First-principles data

## niobium tungsten germanide (Nb2WGe2) (P4/mbm)
DFT-r2SCAN results
electronic density of states near the Fermi level (within about 0.4 eV): 0.570 states/eV per atom
shear modulus (VRH average): 105.1 GPa
Young's modulus (Voigt–Reuss–Hill average): 269.4 GPa
stiffness matrix element C11: 342.9 GPa
stiffness matrix element C12: 159.2 GPa
stiffness matrix element C13: 146.9 GPa

## SrMg2AuGa (I4mm), (100) surface, 4.4 Å film
DFT-PBEsol results
surface energy: 0.85 J m⁻²

## ordered Sn0.3Ge0.6Si0.1 (Cm), point defect Al_Ge (site 2 of 6), 1 in 18
TPSS results
remark: doubtful: it includes the strain energy of another functional's geometry
substitution energy E_sub: 0.14 eV

## ThIrBi (F-43m), (110) surface, 4.8 Å film
DFT-r2SCAN results
CBM depth below vacuum: 3.03 eV

## ScVCr2O6 (R3)
DFT-PBEsol results
electronic density of states near the Fermi level (within about 0.4 eV): 0.370 states/eV per atom
spin polarisation near the Fermi level: -84.04 %
maximum local spin moment: 2.335 Bohr magnetons

## intermetallic Y6RuGa2 (P-62m), (10-10)-oriented surface, 13.4 Å film
DFT-PBEsol results
electronic density of states near the Fermi level (within about 0.2 eV): 1.192 states/eV per atom

## yttrium aluminum nitride (YAlN2) (Pna21)
PET-OMat-S (machine-learned potential) results
shear modulus (VRH average): 54.47 GPa
Young's modulus (Voigt–Reuss–Hill average): 145.0 GPa
ν_VRH: 0.331
polycrystalline longitudinal sound velocity: 7.091 km/s
transverse elastic wave velocity in the polycrystal: 3.562 km/s
elastic-constant Debye temperature TD: 494.4 K

## intermetallic Rh5Ni, slab cut parallel to the (110) plane, about 8 Å thick ({100} on the underlying cubic axes), with Co for the outermost Ni
HISS results
electronic density of states near the Fermi level (within about 0.2 eV): 0.321 states/eV per atom
spin polarisation near the Fermi level: -56.68 %
maximum local spin moment: 2.215 Bohr magnetons

## Ni6SnSe2 (Cm), Bi substituting for Sn, 1 in 4
DFT-r2SCAN results
substitution energy E_sub: 1.56 eV

## GdY3Sc4O12 (Pm)
DFT-PBEsol results
volume per atom: 12.1 Å^3/atom

## intermetallic RhSn4 (I41/acd), (001)-oriented surface, 11.6 Å film
WC results
remark: doubtful: it includes the strain energy of another functional's geometry
surface energy: 0.69 J m⁻²

## CuNi2GeO6 (R3), neutral point defect V_Ni (site 1 of 2), 40-atom cell
DFT-r2SCAN results
maximum local spin moment: 1.505 Bohr magnetons

## HRhS2 (Pmn21)
rVV10 results
remark: without LO-TO splitting
highest Γ-point phonon frequency: 2496 cm^-1

## lithium magnesium titanium oxide (Li2MgTiO4) (I-4m2), (100)-oriented surface, 8.1 Å film
r2SCAN+D3(BJ)-ATM results
theoretical band gap: 3.55 eV

## Mg2ZnHgSi4As8 (Pm)
DFT-PBEsol results
shear modulus (VRH average): 22.26 GPa
Young's modulus (Voigt–Reuss–Hill average): 59.34 GPa
ω_max(Γ) of the simulation cell: 443.6 cm^-1
ΔH_mix relative to MgHgSi2As4 (Ama2) and MgZnSi2As4 (Ama2): 1.386 meV/atom
ν_VRH: 0.333
polycrystalline longitudinal sound velocity: 4.403 km/s

## barium cobalt oxide (BaCoO3) (Cmcm), (100)-oriented surface, 8.5 Å film
DFT-r2SCAN results
remark: doubtful: the smearing may have much effect on the result
net magnetic moment μ: 0.59 μB per atom

## Ta4NbSe4 (I4/m)
DFT-r2SCAN results
volume per atom: 18.6 Å^3/atom

## intermetallic FeCo2 (R3m), point defect Mn_Co (16-fold site), 1 in 16
DFT-PBEsol results
lattice parameter along the a axis: 4.575 Å
lattice constant c: 11.04 Å
mean dopant–neighbour distance over the 16 closest atoms: 2.717 Å
lattice volume change on a per-atom basis: 0.614 %

## In6CP2 (P-1)
DFT-HSE06 results
electronic density of states near the Fermi level (within about 0.4 eV): 0.233 states/eV per atom

## Ta2WAl (P4/mmm)
DFT-PBEsol results
lowest zone-centre optic mode frequency (negative when imaginary): 119.0 cm^-1

## zirconium cobalt germanide (Zr2CoGe2) (C2/m)
DFT-r2SCAN results
heat of formation: -0.75 eV per atom

## intermetallic FeIrCo4 (Pmmm), (110)-oriented surface, 8.2 Å film
OFR2 results
remark: not the ground state
net magnetic moment μ: 1.64 μB per atom

## intermetallic TiTa2NbCo8 (Pmm2), neutral point defect V_Co (site 3 of 4), 24-atom cell, from the pure elements
SevenNet-l3i5 (machine-learned potential) results
formation energy E_f: 1.56 eV

## zirconium zinc oxide (Zr3ZnO) (Cmcm), (110)-oriented surface, 12.9 Å film
BEEF-vdW results
remark: doubtful: it includes the strain energy of another functional's geometry
surface energy: 1.80 J m⁻²